DFT results

With r²SCAN+rVV10, we obtain for a surface Ru atom (bonded to 9 Ru, and to Si of the adsorbate; level with the adsorbate-free surface's top heavy atom) beside the adsorbed product of the step SiMe3(NMe2) → SiMe3* + NMe2* on clean Ru(0001) (coverage 0.99 × 10¹⁴ cm⁻²) (remark: the product may have lower forms) a min. Ru-Ru bond distance of 2.60 Å, an upper end of the Ru–Ru bond-length range of 2.71 Å and a surface–adsorbate Ru–Si bond length of 2.44 Å.